Simulation summary

We ran r2SCAN+rVV10 on a gain peak (mostly the O-H stretch of OH bonded to Hf; the higher in wavenumber of 2 such) in the infrared difference spectrum (after less before, reacting groups only, field normal to the surface, 20 cm-1 line width) of the step O-HfCl2(OH)* + H2O → O-HfCl(OH)2* + HCl (earlier: HfCl4 binds at O-H and loses Cl as HCl, then H2O replaces the grafted group's Cl with OH, releasing HCl) on α-cristobalite SiO₂(101) surface with 4.9 single silanol groups per nm² (simulation cell of 1.6 nm²) (remark: not checked against measurements; the product may have lower forms) and found that its infrared intensity gained (per cell, as that of one line of the same height) is 97 km/mol.
We ran r2SCAN+rVV10 on a gain peak (mostly the bend of CH bonded to two C and Ru) in the infrared difference spectrum (after less before, reacting groups only, field normal to the surface, 20 cm-1 line width) of the step Si-H* + Ru(EtCp)(dmpd) → Si-Ru(EtCp)* + Hdmpd (dmpd = 2,4-dimethylpentadienyl) on 2×1-reconstructed (100) face of silicon with one hydrogen atom chemisorbed on every dimer atom (simulation cell of 1.2 nm²) (remark: not checked against measurements; the product may have lower forms) and found that its infrared intensity gained (per cell, as that of one line of the same height) is 5.3 km/mol.